GeTa (space group #198) by PBEsol + spin-orbit coupling → plasma frequency ω<sub>p</sub> 4.0 eV, rms Fermi velocity 0.55 ×10⁶ m/s, logarithmic average phonon frequency ω<sub>log</sub> 15 meV, coupling-weighted RMS phonon energy 18 meV, electron-phonon coupling constant λ times mean square phonon energy 100 meV², phonon energy ħω where cumulative λ(ω) reaches λ/2 15 meV